In dangling bond (backed by two As and one O) with added F near the interface of HfO2 on In-terminated InAs(001), 0.2 Å into the InAs from interface 1, the upper cation-terminated (001) face of InAs against HfO2 by HISS (remark: one site in one model; the site was built around H, so may be tight; a lower structure may be missing; the passivant also bonds to other atoms; not checked against measurements) => ΔE_rxn for passivation at E_F = (E_C + E_V)/2 of InAs (molecular F₂ reservoir, negative = exothermic) -3.52 eV, passivation reaction energy (negative if exothermic) from HF, releasing 1/2 H2 (Fermi level at mid-gap of InAs) -0.48 eV
O-deficient site (V_O) with added F close to the a-Al₂O₃/a-In₃GaZn₂O₈ interface, 2.6 Å into the amorphous In3GaZn2O8 from interface 1 by hybrid DFT (HSE06) (remark: one site in one model; the defect moves or rebonds away from this site; a lower structure may be missing; not checked against measurements) => reaction energy of passivation with F₂ as the atomic reservoir, E_F at midgap of amorphous In₃GaZn₂O₈ (negative if exothermic) -3.31 eV, E_reaction (passivation by HF, −1/2 H₂) at E_F = E_midgap of a-In₃GaZn₂O₈, negative for exothermic -0.41 eV
Si dangling bond (backed by two Si and one O) with added F near the interface of SiO2 on Si(001) (model 3), 0.8 Å into the Si from interface 2 by HISS (remark: one site in one model; the site was built around H, so may be tight; a lower structure may be missing; not checked against measurements) => energy of passivation with F₂ molecules as the source or sink of atoms (E_F midway between the Si VBM and CBM, negative if exothermic) -5.09 eV, ΔE_rxn for passivation (HF in, 1/2 H₂ out, E_F at Si midgap, neg. = exothermic) -2.05 eV
near-interfacial V_O defect containing 2 added F atoms, a-HfO₂ on a-In₂O₃, 5.4 Å into the amorphous HfO2 from interface 1 by HISS (remark: one site in one model; a nearby site is lower; a lower state of another sort isn't counted; a lower structure may be missing; not checked against measurements) => reaction energy of passivation with F₂ as the atomic reservoir, E_F at midgap of amorphous In₂O₃ (negative if exothermic) -6.03 eV, passivation reaction energy (negative if exothermic) from 2 HF, releasing H₂, Fermi level at mid-gap of amorphous In₂O₃ 0.05 eV
O-deficient site (V_O) with added F close to the a-Al₂O₃/a-InGaZnO₄ interface, 6.4 Å into the amorphous InGaZnO4 from interface 1 by hybrid DFT (HSE06) (remark: one site in one model; the defect moves or rebonds away from this site; a lower structure may be missing; not checked against measurements) => reaction energy of passivation with F₂ as the atomic reservoir, E_F at midgap of amorphous InGaZnO₄ (negative if exothermic) -2.02 eV, E_reaction (passivation by HF, −1/2 H₂) at E_F = E_midgap of a-InGaZnO₄, negative for exothermic 0.88 eV
near-interfacial V_O defect containing 2 added F atoms, a-Al₂O₃ on a-InGaZn₄O₇, 0.1 Å into the amorphous Al2O3 from interface 1 by DFT (r2SCAN) (remark: one site in one model; a nearby site is lower; a lower state of another sort isn't counted; a lower structure may be missing; not checked against measurements) => reaction energy of passivation with F₂ as the atomic reservoir, E_F at midgap of amorphous InGaZn₄O₇ (negative if exothermic) -7.32 eV, passivation reaction energy (negative if exothermic) from 2 HF, releasing H₂, Fermi level at mid-gap of amorphous InGaZn₄O₇ -1.69 eV
W on Ga's site with added F near the interface of amorphous SiO2 on amorphous InGaZnO4 (model 2), 4.0 Å into the amorphous InGaZnO4 from interface 1 by HISS (remark: one site in one model; includes a wider rearrangement of the stack; an unsure charge correction; not checked against measurements) => reaction energy of passivation with F₂ as the atomic reservoir, E_F at midgap of amorphous InGaZnO₄ (negative if exothermic) -2.51 eV, E_reaction (passivation by HF, −1/2 H₂) at E_F = E_midgap of a-InGaZnO₄, negative for exothermic 0.53 eV
an O vacancy with added F near the interface of amorphous Al2O3 on β-Ga2O3(-201), 1.1 Å into the amorphous Al2O3 from interface 1 by DFT (r2SCAN) (remark: one site in one model; a lower structure may be missing; not checked against measurements) => passivation reaction energy (negative if exothermic) exchanging atoms with F2 molecules (Fermi level at mid-gap of β-Ga2O3) -5.24 eV, passivation reaction energy (negative if exothermic) from HF, releasing 1/2 H2 (Fermi level at mid-gap of β-Ga2O3) -2.42 eV
Ga dangling bond (backed by three N) with added F near the interface of SiO2 on the polar faces of GaN, 0.7 Å into the GaN from interface 1, the Ga face, (0001), of GaN against SiO2 by hybrid DFT (HSE06) (remark: one site in one model; the site was built around H, so may be tight; a lower structure may be missing; not checked against measurements) => ΔE_rxn for passivation at E_F = (E_C + E_V)/2 of GaN (molecular F₂ reservoir, negative = exothermic) -3.03 eV, passivation reaction energy (negative if exothermic) from HF, releasing 1/2 H2 (Fermi level at mid-gap of GaN) -0.13 eV
an O vacancy with added 2 F near the interface of amorphous Al2O3 on bixbyite In2O3(001), 4.7 Å into the bixbyite In2O3 from interface 1 by DFT (r2SCAN) (remark: one site in one model; not checked against measurements) => energy change on passivation, with atoms drawn from or returned to molecular F₂ and the Fermi energy at the bandgap center of bixbyite-phase In₂O₃ (negative if energy is released) -6.09 eV, passivation reaction energy (negative if exothermic) from 2 HF, releasing H2 (Fermi level at mid-gap of bixbyite In2O3) -0.46 eV
extra F atom at the dangling bond of a C atom bound to three Si atoms near the interface of SiO₂ on the (0001) and (000-1) faces of 4H-SiC, 0.9 Å into the 4H-SiC from interface 2, the C face, (000-1), of 4H-SiC against SiO2 by DFT (r2SCAN) (remark: one site in one model; the site was built around H, so may be tight; a lower structure may be missing; not checked against measurements) => passivation reaction energy E_r w.r.t. F₂ molecules, with the Fermi energy at the centre of the 4H-SiC band gap (negative values exothermic) -3.04 eV, passivation reaction energy (negative if exothermic) from HF, releasing 1/2 H2 (Fermi level at mid-gap of 4H-SiC) -0.23 eV
F-decorated O vacancy close to the interface of Si₄O₅N₂ on Si(001), 0.3 Å into the amorphous Si4O5N2 from interface 1 by HISS (remark: one site in one model; not checked against measurements) => energy of passivation with F₂ molecules as the source or sink of atoms (E_F midway between the Si VBM and CBM, negative if exothermic) -3.95 eV, ΔE_rxn for passivation (HF in, 1/2 H₂ out, E_F at Si midgap, neg. = exothermic) -0.91 eV